Simulation summary

| Compound | Case | Method | Remark | Result |
|---|---|---|---|---|
| interstitial O beneath the Si-terminated C49-TiSi2(021) surface | axes a < c < b, 1.2 O atoms/nm², most stable site up to 2.37 Å deep | rev-vdW-DF2 | the real surface would probably be partly covered by its own adatoms; metastable, as a structure with a displaced host atom lies lower | height of O above the clean surface's top atoms -2.45 Å; distance from O to the nearest Si 1.77 Å; distance from O to the nearest Ti 2.15 Å; Bader charge of O -1.64 e |
| Sc-terminated ScSi(010) with subsurface interstitial O | axes c < a < b, the most weakly bound atom of an adsorbed layer of 5.2 O atoms/nm² (3 per cell), with the others left on the surface, most stable site 2.15 to 4.3 Å deep | rev-vdW-DF2 | metastable, as a structure with a displaced host atom lies lower | height of O above the clean surface's top atoms -3.89 Å; distance from O to the nearest Sc 2.12 Å; distance from O to the nearest Si 2.48 Å; distance from O to the nearest other O of the layer 5.26 Å; Bader charge of O -1.34 e |
| O at a subsurface interstitial site of Ru(10-11) | adsorbate density 15.1 O nm⁻² (10/cell), lowest-energy position of the weakest-bound atom for depths from 2.15 to 4.3 Å, remaining adsorbates on the surface | rev-vdW-DF2 | - | height of O above the clean surface's top atoms -3.18 Å; distance from O to the nearest Ru 1.90 Å; distance from O to the nearest other O of the layer 4.61 Å; Bader charge of O -0.92 e |